Simulation summary

compound  space group  method  result
Ba3CaRu2O9  P63/mmc  DFT-r2SCAN  closest Ru–O contact distance 1.88 angstrom; closest Ca–O contact distance 2.24 angstrom; closest Ba–O contact distance 2.93 angstrom
Sr2MgF6  I4/mmm  DFT-r2SCAN  closest Mg–F contact distance 1.93 angstrom; closest Sr–F contact distance 2.44 angstrom
SbP2O6F  C2/c  r2SCAN+rVV10  closest P–O contact distance 1.47 angstrom; closest Sb–O contact distance 2.03 angstrom; closest Sb–F contact distance 2.21 angstrom
CuCdVO4  Cmcm  DFT-r2SCAN  closest V–O contact distance 1.71 angstrom; closest Cu–O contact distance 1.88 angstrom; closest Cd–O contact distance 2.28 angstrom
NiRhTaO6  P4_2nm  r2SCAN+U  closest Rh–O contact distance 1.91 angstrom; closest Ta–O contact distance 1.97 angstrom; closest Ni–O contact distance 2.00 angstrom
ordered Cd0.5Zn0.5Se  P3m1  r2SCAN+rVV10  closest Zn–Se contact distance 2.44 angstrom; closest Cd–Se contact distance 2.60 angstrom
C8H12CoN2O4S  Pmc2_1  r2SCAN+rVV10  closest N–H contact distance 1.02 angstrom; closest H–C contact distance 1.09 angstrom; NN C–C separation 1.39 angstrom; closest O–S contact distance 1.48 angstrom; closest Co–O contact distance 2.05 angstrom
C9H18S2Te  P2_1  r2SCAN+rVV10  closest C–H contact distance 1.09 angstrom; closest C–S contact distance 1.81 angstrom; closest C–Te contact distance 2.17 angstrom
Sr5Ta4O15  P-3m1  DFT-r2SCAN  closest Ta–O contact distance 1.86 angstrom; closest Sr–O contact distance 2.53 angstrom
Pb2HgO2Cl2  C2/m  r2SCAN+rVV10  closest Hg–O contact distance 2.03 angstrom; closest Pb–O contact distance 2.37 angstrom; closest Hg–Cl contact distance 3.03 angstrom
ZnNiPtO4  Imma  r2SCAN+U  closest Zn–O contact distance 1.94 angstrom; closest Pt–O contact distance 2.02 angstrom; closest Ni–O contact distance 2.04 angstrom
AgGa5Se4S4  P-42m  DFT-r2SCAN  closest Ga–S contact distance 2.30 angstrom; closest Ga–Se contact distance 2.37 angstrom; closest Ag–Se contact distance 2.63 angstrom
CuMg2F6  P4_2/mnm  DFT-r2SCAN  closest Cu–F contact distance 1.93 angstrom; closest Mg–F contact distance 1.94 angstrom
Ag6SnF12  R-3  DFT-r2SCAN  closest Sn–F contact distance 1.98 angstrom; closest Ag–F contact distance 2.19 angstrom
CaSeO4  I41/a  DFT-r2SCAN  closest Se–O contact distance 1.65 angstrom; closest Ca–O contact distance 2.44 angstrom
CsCu2I3  Cmcm  r2SCAN+rVV10  NN Cu–Cu separation 2.60 angstrom; closest Cu–I contact distance 2.63 angstrom; closest Cs–I contact distance 3.86 angstrom
Sr2CuO4  I4/mmm  DFT-r2SCAN  closest Cu–O contact distance 1.91 angstrom; closest Sr–O contact distance 2.49 angstrom
lutetium molybdate  C2/c  DFT-r2SCAN  closest Mo–O contact distance 1.74 angstrom; closest Lu–O contact distance 2.26 angstrom
RhSeF  P3m1  r2SCAN+rVV10  closest Rh–F contact distance 2.28 angstrom; closest Rh–Se contact distance 2.35 angstrom
CaSeO4·2H2O  C2/c  r2SCAN+rVV10  closest H–O contact distance 0.98 angstrom; closest Se–O contact distance 1.64 angstrom; closest Ca–O contact distance 2.34 angstrom
MnRhTiSe4  Cm  DFT-r2SCAN  closest Ti–Se contact distance 2.42 angstrom; closest Rh–Se contact distance 2.50 angstrom; closest Mn–Se contact distance 2.60 angstrom
Cu2NiMn3O8  R-3m  r2SCAN+U  closest Mn–O contact distance 1.93 angstrom; closest Cu–O contact distance 1.97 angstrom; closest Ni–O contact distance 2.05 angstrom
CeRuPO  P4/nmm  DFT-r2SCAN  closest Ru–P contact distance 2.31 angstrom; closest Ce–O contact distance 2.34 angstrom
La3MnGaSe7  P6_3  r2SCAN+rVV10  closest Ga–Se contact distance 2.36 angstrom; closest Mn–Se contact distance 2.69 angstrom; closest La–Se contact distance 2.98 angstrom